Computed values

Ag3MnI2F6 in C2/m, no. 12 by r2SCAN+U -> electronic density of states N(EF) with SO coupling 0.40 per eV per atom
Sc5TiAu4 in P4/mmm by r2SCAN -> electronic density of states N(EF) with SO coupling 0.71 per eV per atom
Pd6Au3Sb in P21/m by r2SCAN -> electronic density of states N(EF) with SO coupling 0.36 per eV per atom
Ti12Nb6Ir in R-3, no. 148 by r2SCAN -> electronic density of states N(EF) with SO coupling 0.78 per eV per atom, cohesive energy Ec including the spin-orbit interaction 5.30 eV per atom
TiIr5Al4 in P4/mmm, no. 123 by r2SCAN -> electronic density of states N(EF) with SO coupling 0.23 per eV per atom, cohesive energy Ec including the spin-orbit interaction 6.11 eV per atom
Sc6SnAs2Te3 in C2/m, no. 12 by r2SCAN -> electronic density of states N(EF) with SO coupling 0.44 per eV per atom
La2Ag2Au in Amm2 by r2SCAN -> electronic density of states N(EF) with SO coupling 0.68 per eV per atom
HfFeIrSn in F-43m, no. 216 by r2SCAN -> electronic density of states N(EF) with SO coupling 0.38 per eV per atom
Mn3Pt12Ag in P4/mmm by r2SCAN -> electronic density of states N(EF) with SO coupling 0.81 per eV per atom
Ba2Ir2Ge2B in C2/m by r2SCAN -> electronic density of states N(EF) with SO coupling 0.32 per eV per atom
Tl3Cr2PuTe6 in C2/m, no. 12 by r2SCAN+rVV10 -> electronic density of states N(EF) with SO coupling 0.22 per eV per atom
SnGeSb2 in R-3m by r2SCAN+rVV10 -> electronic density of states N(EF) with SO coupling 0.43 per eV per atom